When monoclinic NaTlZn2Br6 (space group #15) is calculated with r2SCAN+rVV10, the Bader partial charge averaged over Na sites is 0.88 e, the Bader partial charge averaged over Tl sites is 0.70 e, the Bader partial charge averaged over Zn sites is 1.04 e and the Bader partial charge averaged over Br sites is -0.61 e.
We ran DFT-r2SCAN on olivine-type Mg2SiSe4 and found that its Bader partial charge averaged over Mg sites is 1.68 e, its Bader partial charge averaged over Si sites is 2.24 e and its Bader partial charge averaged over Se sites is -1.40 e.
We ran DFT-r2SCAN on tetragonal RhIrGa2 (space group #123) and found that its Bader partial charge averaged over Rh sites is -0.60 e, its Bader partial charge averaged over Ir sites is -0.96 e and its Bader partial charge averaged over Ga sites is 0.78 e.
We ran r2SCAN+rVV10 on Rb3YNp2S6 (space group C2/m) and found that its Bader partial charge averaged over Rb sites is 0.80 e, its Bader partial charge averaged over Y sites is 2.02 e, its Bader partial charge averaged over Np sites is 1.89 e and its Bader partial charge averaged over S sites is -1.36 e.
When orthorhombic Ba2Sb3 (space group #71) is calculated with r2SCAN+rVV10, the Bader partial charge averaged over Ba sites is 1.27 e and the Bader partial charge averaged over Sb sites is -0.85 e.
When ScAgZn14 (space group Amm2) is calculated with DFT-r2SCAN, the Bader partial charge averaged over Sc sites is 1.44 e, the Bader partial charge averaged over Ag sites is -0.48 e and the Bader partial charge averaged over Zn sites is -0.07 e.
We ran DFT-r2SCAN on PbBiVO5 (space group P-1) and found that its Bader partial charge averaged over Pb sites is 1.50 e, its Bader partial charge averaged over Bi sites is 1.96 e, its Bader partial charge averaged over V sites is 2.24 e and its Bader partial charge averaged over O sites is -1.14 e.
We ran DFT-r2SCAN on tetragonal MoAl (space group #129) and found that its Bader partial charge averaged over Mo sites is -0.69 e and its Bader partial charge averaged over Al sites is 0.69 e.
We ran DFT-r2SCAN on orthorhombic Sc3SiSe2 (space group #71) and found that its Bader partial charge averaged over Sc sites is 1.62 e, its Bader partial charge averaged over Si sites is -1.96 e and its Bader partial charge averaged over Se sites is -1.44 e.
When orthorhombic Au5Sn (space group #65) is calculated with DFT-r2SCAN, the Bader partial charge averaged over Au sites is -0.17 e and the Bader partial charge averaged over Sn sites is 0.85 e.
We ran DFT-r2SCAN on hexagonal Co3InSn2 (space group #191) and found that its Bader partial charge averaged over Co sites is -0.26 e, its Bader partial charge averaged over In sites is 0.34 e and its Bader partial charge averaged over Sn sites is 0.21 e.
When hexagonal Ho5Sb3 (space group #193) is calculated with r2SCAN+rVV10, the Bader partial charge averaged over Ho sites is 1.16 e and the Bader partial charge averaged over Sb sites is -1.94 e.
We ran DFT-r2SCAN on rhombohedral K4La3BiO8 (space group #166) and found that its Bader partial charge averaged over K sites is 0.81 e, its Bader partial charge averaged over La sites is 2.04 e, its Bader partial charge averaged over Bi sites is 1.75 e and its Bader partial charge averaged over O sites is -1.39 e.
When beta-TeI (space group C2/m) is calculated with r2SCAN+rVV10, the Bader partial charge averaged over Te sites is 0.25 e and the Bader partial charge averaged over I sites is -0.25 e.
When tetragonal VNi2Cu (space group #123) is calculated with DFT-r2SCAN, the Bader partial charge averaged over V sites is 0.88 e, the Bader partial charge averaged over Ni sites is -0.44 e and the Bader partial charge averaged over Cu sites is 0.00 e.
We ran r2SCAN+rVV10 on trigonal TlMgSbI6 (space group #149) and found that its Bader partial charge averaged over Tl sites is 0.62 e, its Bader partial charge averaged over Mg sites is 1.68 e, its Bader partial charge averaged over Sb sites is 1.07 e and its Bader partial charge averaged over I sites is -0.56 e.